First-principles data

formula, symmetry, system, functional, remark, result
Pt3IrSi2, P-4m2, -, PBEsol, without LO-TO splitting, highest zone-center phonon 434 cm⁻¹
Ca6S5Se, "C2/m, no. 12", "ε_[100] = -1%, uniaxial", LDA, -, volume 22 Å³ per atom
YZrCu2Ga2, P-6m2, -, PET-MAD-S 1.6 (machine-learned potential), -, elastic constant C44 62.47 GPa; Poisson's ratio (Hill average) 0.242; longitudinal speed of sound in a polycrystal 4.981 km/s; transverse speed of sound in a polycrystal 2.905 km/s; elastic Debye temperature 367.1 K
Mg2La2Sb2N, "I4/mmm, no. 139", -, PET-OMAD-S (machine-learned potential), -, lowest optical phonon at the zone centre (negative if imaginary) 62.84 cm⁻¹
ZrAl3-type Pd3In, "I4/mmm, no. 139", "ε_[001] = -1%, uniaxial", HSE06, -, lowest optical phonon at the zone centre (negative if imaginary) 103.8 cm⁻¹
TaPt2, "Cmcm, no. 63", -, WC, -, density of states within about 0.2 eV of the Fermi level 0.444 states/eV per atom; energy relative to the I4/mmm structure -6.65 meV/atom
Cs2AuCl, "Cmcm, no. 63", -, PET-MAD-S 1.6 (machine-learned potential), -, shear modulus (Hill average) 5.32 GPa; Young's modulus (Hill average) 14.01 GPa; Poisson's ratio (Hill average) 0.316; longitudinal speed of sound in a polycrystal 1.996 km/s; transverse speed of sound in a polycrystal 1.035 km/s; elastic Debye temperature 99.54 K
Ca3Ru2Au, "P4/mmm, no. 123", -, HSE06, -, density of states within about 0.2 eV of the Fermi level 0.330 states/eV per atom; spin polarisation near the Fermi level 18.20 %; largest spin moment on one atom 1.500 μB